First-principles data

At the DD-RSH-CAM level, Li on the Al site in ordered AlSb$_{0.5}$As$_{0.5}$ [No. 115] (ordered alloy) shows a distance from the Li atom to its nearest neighbour, As (charge 0) of 2.42 Å, a displacement of the Li atom from the lattice site (charge 0) of 0.50 Å, a distance from the Li atom to its nearest neighbour, As (charge -1) of 2.45 Å, a displacement of the Li atom from the lattice site (charge -1) of 0.26 Å, a distance from the Li atom to its nearest neighbour, As (charge -2) of 2.48 Å and a displacement of the Li atom from the lattice site (charge -2) of 0.13 Å.